Calculated properties

PBEsol predicts that V_Ta-mediated Ti_Ta diffusion in bcc Ta (path: the lowest for long-range travel) has a migration barrier of 0.74 eV. PBEsol gives diffusion of the pair of substitutional Zn and a vacancy on Al sites in bulk Al3Sc (remark: the same calculation in r2SCAN missed its lab check) a migration energy of 1.03 eV. PBEsol on r²SCAN geometries predicts that Zn migration by the interstitial mechanism in Nb [Im-3m] (remark: not checked against measurements; activation energies built on it missed their lab check) has a 3D migration barrier of 0.14 eV. PBEsol gives diffusion of the pair of substitutional Cu and a vacancy on Co sites along the Σ11 (113)[1-10] symmetric tilt grain boundary in fluorite CoSi2 (remark: not checked against measurements; a path might leave an antisite behind; a lower path may exist) a migration barrier along [1-10] of 4.34 eV, a migration barrier along [33-2] of 4.34 eV, a lowest activation energy for migration along the boundary minus that in the bulk of 1.61 eV and a migration barrier in the easiest direction minus the bulk's, plus the segregation energy of 0.04 eV. optB86b-vdW on r²SCAN geometries predicts that Mg diffusing by the vacancy mechanism in TiSi [Pnma] (Si-site substitution plus Si vacancy, b < c < a cell convention) (remark: not checked against measurements; an upper bound; activation energies built on it missed their lab check) has a migration energy along [010] of 2.80 eV, an upper-bound activation energy for migration in three dimensions of 2.94 eV and a highest transition-state energy among the impurity hops, referenced to the ground-state impurity–vacancy complex of 2.15 eV. RPBE on r²SCAN geometries predicts that Ru diffusing by the vacancy mechanism in AlMo3 [Pm-3n] (Mo-site substitutional–vacancy pair, vacancy also on the Mo site) (remark: not checked against measurements; an upper bound; activation energies built on it missed their lab check) has a migration energy along [001] of 3.14 eV, an upper-bound activation energy for migration in three dimensions of 3.25 eV and a highest transition-state energy among the impurity hops, referenced to the ground-state impurity–vacancy complex of 2.90 eV. RPBE gives N migration by the vacancy mechanism in rock-salt TaC [Fm-3m] (path: the lowest for long-range travel, on C's site, paired with a vacancy of C) (remark: not checked against measurements) a migration barrier of 3.46 eV. RPBE on r²SCAN geometries predicts that Be migration by the interstitial mechanism in Ti [P63/mmc] (remark: not checked against measurements; activation energies built on it missed their lab check) has a migration energy along [001] of 0.52 eV and a 3D migration barrier of 0.57 eV.